DFT results

We ran LDA on ZB AlN:Hf,C (4.17% of cations replaced by Hf, 4.17% of anions by C) (cell and ions relaxed to zero stress, single Al$_{46}$Hf$_{2}$C$_{2}$N$_{46}$ SQS cell) (remark: not checked against measurements) and found that its unit-cell edge length a is 4.373 Å.

When a single Ru adatom on one layer of pseudomorphic Ag on W(110) is calculated with transition-state theory on RPBE with r²SCAN+rVV10's prefactor (remark: not checked against measurements; the clean slab's structure differs between functionals; the added element's arrangement is assumed; the prefactor is assumed, and may be tenfold off), the exchange rate per path with a surface atom at 25 °C is 82000 s⁻¹, the exchange rate per path with a surface atom at 100 °C is 2.6e+06 s⁻¹, the exchange rate per path with a surface atom at 250 °C is 1.3e+08 s⁻¹ and the exchange rate per path with a surface atom at 400 °C is 1.1e+09 s⁻¹.

When the Cl–Rb pair (neutral atoms, isolated) (lowest unrestricted SCF solution located) is calculated with scalar-relativistic r²SCAN, the net number of unpaired electrons at 0.2 Å is 0.00, the net number of unpaired electrons at 0.25 Å is 0.00, the net number of unpaired electrons at 0.3 Å is 0.00, the net number of unpaired electrons at 0.35 Å is 0.00, the net number of unpaired electrons at 0.4 Å is 0.00 and the net number of unpaired electrons at 0.45 Å is 0.00.

When an O atom (bonded to 1 Ga and 3 Zn; 3.09 Å from the defect) at an O vacancy (charge +2; the missing O was bonded to 4 Zn; nearest metals Zn at 1.9 Å, Zn at 2.4 Å, Zn at 2.7 Å, Zn at 2.8 Å and Ga at 3.1 Å) in amorphous oxide of Ga and Zn in the atomic ratio 1:5 is calculated with HSE06 on r²SCAN geometries (remark: such values missed their lab check; a learned potential made the glass; includes a lasting rearrangement of the glass), the ¹⁷O QCC (C_Q) is 2.10 MHz.

When the gas-phase reaction e + CrOCl$_{3}$ → CrCl$_{3}$ + O⁺ + 2e is calculated with r²SCAN-D4//ωB97X-D3(BJ) (remark: not checked against measurements), the thermochemical onset at 0 K is 18.38 eV.

We ran HISS on O_i defect in amorphous In-Ga-Zn oxide, cation ratio In:Ga:Zn = 1:2:1 (at a site where it rests at charge 0 as a peroxide ion, with O bonded to In at 2.14 Å, In at 2.20 Å, and O bonded to Zn at 2.01 Å, Zn at 2.21 Å, In at 2.25 Å) (remark: a learned potential made the glass; not checked against measurements, and a related check on crystals missed; one site in one model) and found that its transition level (0/2-) below E$_{c}$ is 1.18 eV and its transition level (0/2-) above E$_{v}$ is 2.56 eV.

We ran PBEsol on rescaled r²SCAN geometries on a free-standing 1.34 nm thick (010) film of NiSi (Pnma) (8 atomic layers, 300 K, current along [001]) (remark: not checked against measurements) and found that its width-normalized ballistic conductance is 8.50 G₀/nm, its ballistic conductance per unit cross-sectional area is 0.495 ×10¹⁵ S/m², its ballistic conductance per unit area relative to bulk is 0.967 and its σ/σ$_{bulk}$ (same constant τ) is 0.652.

When Sc9Ni5Ge8 (Immm) (r2SCAN structure, axes a < b < c) is calculated with HSE06 + Boltzmann transport with a constant relaxation time (remark: the same calculation in r2SCAN missed its lab check on Hall coefficients for a constant mean free path; a component's sign depends on the scattering that is assumed; may not be converged; so anisotropic that a polycrystal's value can lie far from the mean), the initial slope dρ_H/dB of the ordinary Hall resistivity for B ∥ a at 295 K (negative if electron-like) is -4.87 ×10⁻¹⁰ m³/C, the ordinary R$_{H}$ (B ∥ b, B → 0, 295 K) is 0.325 ×10⁻¹⁰ m³/C, the ordinary Hall resistivity per unit field ρ$_{H}$/B at 295 K for weak B along c (negative for electron-like conduction) is -0.167 ×10⁻¹⁰ m³/C and the direction-averaged initial slope dρ_H/dB of the ordinary Hall resistivity at 295 K (negative if electron-like) is -1.57 ×10⁻¹⁰ m³/C.